First-principles data

crystal  case  theory  remark  binding energy E_b (> 0 if bound) with respect to the H interstitial 5.5 Å deep in Si, for E_F at the Si VBM [eV]  H binding energy referenced to an interstitial site 5.5 Å inside the Si (Fermi level at the center of the Si bandgap, positive if favorable) [eV]
a regular Si-Si bond with added H near the interface of Si4O5N2 on Si(001)  1.0 Å into the Si from interface 1  r²SCAN  one site in one model; the passivant doesn't stay bonded at the defect; not checked against measurements  0.84  0.84